{"formula": "C₈H₁₃NO₇", "sg": "P-1", "xc": "r²SCAN+rVV10", "nearest-neighbour H–O distance [Å]": 0.98, "nearest-neighbour H–N distance [Å]": 1.03, "nearest-neighbour C–H distance [Å]": 1.08, "nearest-neighbour C–O distance [Å]": 1.21}
{"formula": "Sc2TiInC", "sg": "P4/mmm", "xc": "DFT-r2SCAN", "average net Bader charge per Sc atom [e]": 1.53, "average net Bader charge per Ti atom [e]": 1.26, "average net Bader charge per In atom [e]": -1.98, "average net Bader charge per C atom [e]": -2.35}
{"formula": "Cl6 K1 Rb3 Tl2", "sg": "C2/m", "xc": "r²SCAN+rVV10", "nearest-neighbour K–Cl distance [Å]": 3.14, "nearest-neighbour Tl–Cl distance [Å]": 3.20, "nearest-neighbour Rb–Cl distance [Å]": 3.24}
{"formula": "Ba1 O15 V10", "sg": "Cmce", "xc": "DFT-HSE06", "calculated minimum direct band gap [eV]": 1.87}
{"formula": "Br8 Mn1 Tl6", "sg": "Fm-3m", "xc": "r²SCAN+U+rVV10", "electron effective mass for density of states calculations [m₀]": 0.31, "NC (300 K) [per cm³]": 4.3e+18, "energy separation to the next conduction band of the same spin [eV]": 0.37, "hole effective mass mp* [m₀]": 0.71, "hole DOS effective mass [m₀]": 1.3, "hole effective density of states (Nv) at 300 K [per cm³]": 3.7e+19}
{"formula": "C3H5F5O2S", "sg": "P21/c", "xc": "DFT-HSE06", "calculated energy band gap [eV]": 6.4}
{"formula": "Ga2 Ni1 Ti3", "sg": "P4/mmm", "xc": "DFT-r2SCAN", "electronic density of states at the Fermi level N(EF) [per eV per atom]": 0.68}
{"formula": "Ca1 F6 Rb2 Sr1", "sg": "P2₁/c", "xc": "DFT-r2SCAN", "CBM effective mass [m₀]": 0.52}
{"formula": "Cr2 Ga1 V3", "sg": "P4/mmm", "xc": "DFT-r2SCAN", "3d-projected local density of states at the Fermi level per eV per vanadium atom": 0.90, "3d-projected local density of states at the Fermi level per eV per chromium atom": 0.39, "4s-projected local density of states at the Fermi level per eV per gallium atom": 0.022, "4p-projected local density of states at the Fermi level per eV per gallium atom": 0.12}
{"formula": "Nb1 O7 Si2 Sr1", "sg": "C2", "xc": "DFT-r2SCAN", "rate of change of the band gap with pressure [meV/GPa]": 2.8, "calculated band gap volume deformation potential [eV]": -0.39, "calculated dE_g^dir/d ln V [eV]": 0.44, "d ln μ/d ln V of the magnetic moment μ": 0.07, "modulus of hydrostatic compression [GPa]": 139}
{"formula": "Pr3Tl5", "sg": "Cmcm", "xc": "DFT-r2SCAN", "number of electrons in occupied 5d states per Pr atom": 2.2, "EF-referenced center of mass of the occupied Pr 5d partial DOS [eV]": -1.75, "number of electrons in occupied 6s states per Tl atom": 1.3, "EF-referenced center of mass of the occupied Tl 6s partial DOS [eV]": -6.46, "number of electrons in occupied 6p states per Tl atom": 1.9, "EF-referenced center of mass of the occupied Tl 6p partial DOS [eV]": -2.05}
{"formula": "Gd1 K3 O8 V2", "sg": "P2₁/m", "xc": "DFT-HSE06", "calculated minimum direct band gap [eV]": 5.29}
{"formula": "Ir1 Ni1 Ta4", "sg": "I422", "xc": "DFT-r2SCAN", "σ_abs/V for a small spherical nanoparticle in water at λ = 400–700 nm [μm²/μm³]": 11, "σ_abs/V for a small spherical nanoparticle in water at λ = 700–1350 nm [μm²/μm³]": 3.8}
{"formula": "Mo1 S4 W1", "sg": "P-6m2", "xc": "r²SCAN+rVV10", "average volume of tungsten atoms by Bader partitioning [Å^3]": 12.7, "average volume of molybdenum atoms by Bader partitioning [Å^3]": 12.4, "average volume of sulfur atoms by Bader partitioning [Å^3]": 20.9}
{"formula": "Th2N2Se", "sg": "P-3m1", "xc": "DFT-r2SCAN", "number of electrons in occupied 4p states per Se atom": 4.6, "mean energy of the filled selenium 4p states measured from the valence band edge [eV]": -2.08}
{"formula": "CsAuUTe3", "sg": "Cmcm", "xc": "DFT-HSE06", "calculated minimum direct band gap [eV]": 1.49}
{"formula": "K7(O2)6Cl", "sg": "R-3", "xc": "DFT-r2SCAN", "electron effective mass in the ab plane [m₀]": 21, "conduction-band effective mass along c [m₀]": 8.7}
{"formula": "C₄H₇AgN₂O₃", "sg": "C222₁", "xc": "r²SCAN+rVV10", "shear modulus G [GPa]": 12.6, "Young's modulus of elasticity [GPa]": 33.4, "negative ratio of transverse to axial strain": 0.33, "theoretical density [g cm⁻³]": 2.63, "modulus of hydrostatic compression [GPa]": 28.2, "Ranganathan–Ostoja-Starzewski anisotropy index": 2.6}
{"formula": "Ca1 O6 Rh1 Sb1", "sg": "P-31c", "xc": "DFT-r2SCAN", "stiffness coefficient c11 [GPa]": 233, "stiffness coefficient c12 [GPa]": 132, "stiffness coefficient c13 [GPa]": 67.6, "stiffness coefficient c33 [GPa]": 109, "stiffness coefficient c44 [GPa]": 44.1, "stiffness coefficient c15 [GPa]": 20.7}
{"formula": "Cu6 La1 Si2", "sg": "P4/mmm", "xc": "DFT-r2SCAN", "stiffness coefficient c11 [GPa]": 221, "stiffness coefficient c12 [GPa]": 48.9, "stiffness coefficient c13 [GPa]": 98.1, "stiffness coefficient c33 [GPa]": 189, "stiffness coefficient c44 [GPa]": 78.2, "stiffness coefficient c66 [GPa]": 35.6}
{"formula": "Co1 Nb1 Ni2", "sg": "Amm2", "xc": "DFT-r2SCAN", "average net Bader charge per Nb atom [e]": 1.27, "average net Bader charge per Co atom [e]": -0.37, "average net Bader charge per Ni atom [e]": -0.45}
{"formula": "Br6 Li2 U1", "sg": "C2/m", "xc": "r²SCAN+U", "nearest-neighbour Li–Br distance [Å]": 2.70, "nearest-neighbour U–Br distance [Å]": 2.79}
{"formula": "CH₈GaN", "sg": "C2/c", "xc": "r²SCAN+rVV10 shifted to the HSE06 gap", "energy at which direct absorption first reaches 1 per micrometre [eV]": 6.59, "calculated absorption onset energy minus bandgap [eV]": 0.17, "energy at which direct absorption first reaches 10 per micrometre [eV]": 6.79, "direct-transition absorption coefficient α(589 nm) [per μm]": 0.00, "ideal solar cell efficiency η (thickness L = 0.5 μm, direct absorption) [%]": 0.0}
{"formula": "B2 Fe3 Mo2", "sg": "Cmmm", "xc": "DFT-r2SCAN", "NN B–B separation [Å]": 1.81, "nearest-neighbour Mo–B distance [Å]": 2.28, "nearest-neighbour Fe–B distance [Å]": 2.34, "NN Fe–Fe separation [Å]": 2.53}